| compound | functional | remark | result |
|---|---|---|---|
| gas-phase reaction CrO2(OiPr)2 → CrO2H(OiPr) + Me2CO | PBE0-D3(BJ) | not checked against measurements | molar enthalpy of reaction, Δ_rH_m, at 298 K 138.0 kJ/mol; entropy of reaction, ΔS_rxn (T = 298 K, P = 1 bar) 197 J/(mol K) |
| gas-phase reaction Zn(C2H5)Cl → ZnCl + C2H5 | CCSD(T)//PBE0-D3(BJ) | not checked against measurements | 298 K enthalpy of reaction 305.7 kJ/mol |
| the gas-phase reaction Al(CH3CH(CH2)CH3)2F → AlF + CH3CH(CH3)CH2CH2CH(CH3)CH3 | optB88-vdW//PBE0-D3(BJ) | not checked against measurements | 298 K enthalpy of reaction 70.0 kJ/mol |
| gas-phase reaction BiH2(NHMe) → BiH + MeNH2 | CCSD(T)//PBE0-D3(BJ) | not checked against measurements; spin-orbit coupling is treated only roughly | molar enthalpy of reaction, Δ_rH_m, at 298 K -20.7 kJ/mol |